{"formula": "carbon", "sg": "Fd-3m", "case": "substitutional Mg dopant (Mg_{C}), charge +1, spin 3/2, about Td symmetry, nucleus: C with 3 C at 1.49 Å and 1 Mg at 1.87 Å, with the most spin, mean of 4 alike", "xc": "r²SCAN on HSE06 geometries", "remark": "in a test radical the isotropic part was over 25% off the all-electron value", "isotropic ¹³C hyperfine coupling a [MHz]": 26.9, "axial ¹³C hyperfine coupling b (A∥ = a + 2b) [MHz]": 18.4}
{"formula": "Al on Ta's site in a stack of monoclinic HfO2(001) between TaN(001) electrodes", "case": "outermost electrode layer at interface 1, site coordinated by 4 N + 1 O, 7.5×10¹³ cm⁻²", "xc": "LAK", "remark": "one site in one model; includes a wider rearrangement of the stack; not checked against measurements", "formation energy at the electrode's Fermi level (against fcc Al and bcc Ta) [eV]": -0.20}
{"formula": "the reaction Si2H6* → 2 SiH3* on Si-terminated tetragonal MoSi2(112) precovered with 7.3 O per nm²", "case": "1.24 nm² cell", "xc": "rev-vdW-DF2", "remark": "this method missed its lab check on clean surfaces' barriers; the surface itself rearranges; the layer rearranges into a lower form than its reference; the layer has a lower arrangement that the search missed; counts from the reactant's rearranged layer; may include a further rebuilding of the surface; DFT didn't follow the whole path", "activation barrier from the adsorbed reactant [eV]": 0.48, "reverse activation barrier from the separately adsorbed products [eV]": 2.08}
{"formula": "LiPd", "sg": "P-6m2", "xc": "HSE06", "remark": "not checked against measurements", "Fermi surface area summed over both spins [Å⁻²]": 24.6, "mean Fermi velocity [×10⁵ m/s]": 11.7, "density of states at the Fermi level [states/(eV atom)]": 0.183}
{"formula": "Al2O3 on In0.5Ga0.5As(001) with cation termination", "case": "O atom (bonded to 4 Al at 1.88 to 1.97 Å; 2.6 Å into the amorphous Al2O3 from the interface) in a stack", "xc": "HSE06", "remark": "one small model of the interface; the alloy is an ordered stand-in", "intrinsic-atomic-orbital (IAO) charge of O (ground state) [e]": -0.86}
{"formula": "H at an interstitial site in amorphous In-Ga oxide (In:Ga = 1:5 at. ratio)", "case": "model 5 (180 atoms/cell)", "xc": "HSE06", "remark": "a learned potential made the glass; the activation energy is too high, to judge by measurements", "long-range migration barrier from the deepest site (charge +1) [eV]": 1.38}
{"formula": "aqueous half-reaction [Ru(H2O)6]³⁺ + e⁻ ⇌ [Ru(H2O)6]²⁺", "xc": "ωB97M-V/SMD//B3LYP-D4 with 12 explicit outer waters", "remark": "the method's mean absolute error on like measurements is 0.19 V; a structure keeps a stray imaginary mode", "standard reduction potential vs SHE [V]": 0.31}
{"formula": "2H-phase WS2 (P63/mmc) with 2.08% P-for-S substitution (dopant concentration 7.7×10²⁰ cm⁻³)", "case": "non-SOC calculation, bulk layered phase, ordered array of charge-neutral dopants, undoped lattice constants from r2SCAN+rVV10", "xc": "LAK on r²SCAN+rVV10 geometries", "remark": "not checked against measurements", "band velocity relative to the undoped band's (corrected for the array's band folding, at the Fermi surface)": 0.97, "spectral weight kept by the unfolded band (at the Fermi surface) [%]": 86, "share of the band on P (at the Fermi surface) [%]": 5.5, "share of the band on the replaced atom before doping (at the Fermi surface) [%]": 0.7}
{"formula": "Σ13 (510)[001] symmetric tilt grain boundary in bcc Nb", "xc": "PBEsol + Landauer transport", "remark": "the same calculation in r2SCAN missed its lab check", "specific resistance [fΩ m²]": 0.434, "mean electron reflection probability [%]": 45.8, "Landauer conductance per area [×10¹⁵ S/m²]": 1.056}
{"formula": "α-aluminum(III) oxide", "sg": "R-3c", "case": "Li in an interstitial position (Li_{i}), direction-averaged, q = +1, n_def = 1e20 cm⁻³, carrier-phonon scattering not included", "xc": "r²SCAN + T-matrix and Boltzmann transport", "remark": "this method missed its lab check on dopants that give free carriers; the defect's scattering is probably a little low", "lattice thermal conductivity at 300 K (with only the defect's force-constant change, as if it had no mass) [W/(m K)]": 36.6}
{"formula": "Ir(CH2CHCH2)2* + H* → Ir(CH2CHCH2)* + CH3CHCH2* on Ir(111)", "xc": "rev-vdW-DF2", "remark": "the barrier may be far too high, as the path may not begin at the reactant's lowest pose", "Ir-C distance in the transition state (breaking bond) [Å]": 2.35, "C-H distance in the transition state (forming bond) [Å]": 1.52, "magnitude of the transition state's imaginary frequency (rigid slab) [cm-1]": 806, "net Bader charge on the adsorbate in the transition state [e]": 0.11, "zero-point correction to the forward barrier [eV]": 0.01}
{"formula": "COOH* → CO2* + H* on the Si-terminated C54-TiSi2(111) surface", "xc": "r²SCAN+rVV10//rev-vdW-DF2", "remark": "not checked against measurements", "reaction energy (each species adsorbed separately) [eV]": -0.19}
{"formula": "AlH(CH3)2* dissociation to Al(CH3)2* + H* on the IrAl(110) surface exposing both Al and Ir", "xc": "harmonic transition-state theory on rev-vdW-DF2", "remark": "this method missed its lab check on barriers; it probably has a faster way to split", "log10 of the backward rate constant in s⁻¹ (300 °C, per site at unit coverages)": 11.2, "log10 of the reaction probability per collision from the gas (300 °C)": 0.0}
{"formula": "borophosphosilicate glass with a 3:2:14 molar ratio of boron to phosphorus to silicon (model composition Si28B6P4O75)", "case": "one HCl molecule", "xc": "rev-vdW-DF2 on r²SCAN+rVV10 geometries", "remark": "not checked against measurements; the glass is a bond-switching model; for the intact gas, which may also react with the glass", "solution energy at the lowest site (from the free gas, negative if bound, median over 5 cells) [eV]": -0.48}
{"formula": "argutite (germanium(IV) oxide)", "case": "missing Ge atom (v_{Ge}), charge -3, spin 1/2, about C1 symmetry, nucleus: O with 3 Ge at 1.87 to 1.91 Å, 2.65 Å from the atom with the most spin", "xc": "r²SCAN on HSE06 geometries", "quadrupole coupling eQVzz/h of ¹⁷O [MHz]": 7.29, "net spin on the atom (in its Voronoi cell) [electrons]": 0.024}
{"formula": "titanium trialuminide", "sg": "I4/mmm", "case": "free-standing 0.44 nm thick (101) film, D022 structure, 5 atomic layers, both faces Al-terminated and cut 0.87 Å above the next Al layer, 300 K, current along [010]", "xc": "PBEsol on rescaled r²SCAN geometries", "remark": "not checked against measurements; functionals differ widely on its moments", "ballistic conductance per width [G₀/nm]": 4.41, "ballistic conductance per cross-sectional area [×10¹⁵ S/m²]": 0.784, "ratio to the bulk's ballistic conductance per area": 1.43, "ratio to the bulk's conductivity (at the same constant relaxation time)": 1.38}
{"formula": "Al vacancy on Al/V-terminated D022 Al3V(112)", "case": "non-reconstructed surface", "xc": "RPBE", "remark": "the same calculation in r2SCAN missed its lab check on pure metals' adatoms; its lowest form is V vacancy plus V on Al's site; uses lower magnetic states in which it wasn't relaxed; this ideal face wouldn't be stable in equilibrium", "migration barrier (along [11-1]) [eV]": 1.39, "activation energy of diffusion, formation plus migration (along [11-1], stoichiometric crystal at 300 °C) [eV]": 2.53, "migration barrier counted from the lowest metastable state on its path (along [11-1]) [eV]": 1.00, "migration barrier (across [11-1]) [eV]": 1.09, "activation energy of diffusion, formation plus migration (across [11-1], stoichiometric crystal at 300 °C) [eV]": 2.24, "migration barrier counted from the lowest metastable state on its path (across [11-1]) [eV]": 0.71}
{"formula": "gaseous IrBr(CO)2", "case": "name: bromodicarbonyliridium", "xc": "ωB97X-D3(BJ)", "Ir-Br distance [Å]": 2.359, "Ir-C distance (center to ligand) [Å]": 1.827, "smallest Br-Ir-C angle [degrees]": 137, "largest Br-Ir-C angle [degrees]": 139, "C-Ir-C angle [degrees]": 84}
{"formula": "loss of a neutral Rh atom on electron ionization of gaseous Rh(PH3) to leave PH3⁺ and 2 free electrons", "xc": "B2GP-PLYP-D3(BJ)//ωB97X-D3(BJ)", "remark": "not checked against measurements; a ground state's spin is unsure; an atom's spin-orbit lowering may be too small", "thermochemical threshold energy at 0 K [eV]": 11.69}
{"formula": "decomposition of surface-bound BH3 to surface-bound BH2 and hydrogen adatom on Rh(211)", "xc": "harmonic transition-state theory on r²SCAN+rVV10//rev-vdW-DF2", "remark": "the same calculation in rev-vdW-DF2 missed its lab check on barriers; the slab's lower magnetic state isn't used", "log10 of the forward rate constant in s⁻¹ (200 °C)": 11.7, "log10 of the forward rate constant in s⁻¹ (300 °C)": 12.1, "log10 of the forward rate constant in s⁻¹ (400 °C)": 12.4, "log10 of the backward rate constant in s⁻¹ (300 °C, per site at unit coverages)": 6.6, "log10 of the reaction probability per collision from the gas (300 °C)": 0.0}
{"formula": "pentamolybdenum trisilicide", "sg": "I4/mcm", "case": "0.2 at.% Mo-rich", "xc": "RPBE + dilute-defect thermodynamics", "remark": "the same calculation in r2SCAN missed its lab check on diffusion in compounds; a lower path may exist", "effective activation energy at 300 °C of diffusion by the Mo vacancy, formation plus migration (in the basal plane) [eV]": 5.66, "effective activation energy at 300 °C of diffusion by the Si vacancy, formation plus migration (in the basal plane) [eV]": 6.04, "effective activation energy at 300 °C of diffusion by the Mo antisite-vacancy pair, formation plus migration (in the basal plane) [eV]": 4.50, "effective activation energy at 300 °C of diffusion by the Si antisite-vacancy pair, formation plus migration (in the basal plane) [eV]": 7.98, "effective activation energy at 300 °C of diffusion by the divacancy, formation plus migration (in the basal plane) [eV]": 4.87}
{"formula": "Mg-Hf co-doped h-BN-like GaN (25% Mg, 25% Hf of cation sites), constrained to be planar", "case": "fully relaxed, single Ga24Mg12Hf12N48 SQS", "xc": "PBEsol", "remark": "not checked against measurements", "lattice constant a [Å]": 3.503, "lattice constant c [Å]": 4.520}
{"formula": "low-density amorphous SiO2", "case": "reaction Si-O + HF → Si-F + H-O of one molecule with one Si-O bond, with the unreacted molecule near a typical 1.62 Å bond between the Si to be attacked (4 O neighbors) and the leaving O (2 Si neighbors, bond angle 129°)", "xc": "r²SCAN+rVV10", "remark": "the glass is a bond-switching model", "Bader charge of the attacked Si [e]": 3.26, "Bader charge of the leaving O [e]": -1.62, "Bader charge of the molecule's F [e]": -0.80, "Bader charge of the transferred H [e]": 0.77}
{"formula": "gallium-doped wurtzite Al0.67Sc0.33N (8.33% of cation sites)", "case": "film orientation (0001), 0% biaxial strain, single quasi-random Al28Sc16Ga4N48 supercell, mono-domain", "xc": "LDA", "remark": "not checked against measurements", "piezoelectric constant e33 [C/m²]": 2.76, "piezoelectric constant e31 [C/m²]": -0.80, "piezoelectric constant e15 [C/m²]": -0.27, "piezoelectric constant e31,f of a clamped film [C/m²]": -2.82}